First-principles data

crystal & symmetry & system & theory & remark & (0/-1) transition level above the bulk valence band maximum for the defect at the dislocation core [eV] \\
\hline
gallium arsenide & F-43m, cubic & Mn substituting for Ga at the As core of a 30° Shockley partial, Burgers vector 1/6⟨112⟩, line along ⟨110⟩, glide plane (111), core structure: glide set, with its core atoms paired along the line, one defect per 16.0 Å of line & r2SCAN meta-GGA & not checked against measurements; includes the potential of a charged line, which depends on the cell & 0.24 \\